First-principles data

Compound	Symmetry	Case	Method	Result
double perovskite Ca3WO6	-	(010) slab	DFT-r2SCAN	γ_surf 1.13 J/m2
cubic Sc4BiSb3	No. 221	-	DFT-r2SCAN	cell volume per atom 25.9 Å3/atom
triclinic KH2S3	No. 1	-	DFT-HSE06	calculated band gap E_g 3.11 eV
Li3FeO4	P2/c	-	r2SCAN+U	highest magnetic moment on any atom 2.56 Bohr magnetons; spontaneous magnetization 0.00 T; energy advantage of parallel spin alignment over the best alternative arrangement -22 meV per magnetic atom
tetragonal Cu7Se4	No. 80	-	DFT-r2SCAN	cell volume per atom 17.7 Å3/atom
orthorhombic Cr3B4	No. 71	-	DFT-r2SCAN	total magnetic moment per atom 0.00 μ_B/atom
In2W3N6	P6322	-	DFT-r2SCAN	ρ 11.45 g/cm3; ΔE vs. competing phases 78 meV/atom; cohesive energy of the solid 5.55 eV atom⁻¹; electronic DOS g(E_F) 0.04 per eV per atom
monoclinic Ba3BiAs	No. 14	-	r2SCAN+rVV10	total magnetic moment per atom 0.00 μ_B/atom
tetragonal CsCuWTe4	No. 82	V_{Cu}×, Cu-rich conditions	DFT-r2SCAN	formation enthalpy 1.19 eV
orthorhombic YPd2Si	No. 62	-	DFT-PBEsol	ρ 8.01 g/cm3; ΔE vs. competing phases -24 meV/atom; electronic DOS g(E_F) 0.39 per eV per atom
tetragonal Na2PtCuAl4Ge2	No. 139	-	DFT-PBEsol	total magnetic moment per atom 0.00 μ_B/atom
rhombohedral C51O	No. 146	-	HSEsol	ρ 3.60 g/cm3; ΔE vs. competing phases 143 meV/atom
rhombohedral Co5Ni4Al11	No. 166	(0001) slab, slab: large	RPBE	H adsorption energy (RPBE) -0.22 eV; N adsorption energy (RPBE) 0.07 eV; ΔE_H* − ΔE_N* (RPBE) -0.30 eV
monoclinic PdIn2I8	No. 12	-	r2SCAN+rVV10	ΔH_f -0.47 eV atom⁻¹
orthorhombic Pb2InTe2Br	No. 71	-	r2SCAN+rVV10	ΔH_f -0.54 eV atom⁻¹
orthorhombic LuCuO3	No. 62	-	r2SCAN+U+rVV10	bulk modulus 161 GPa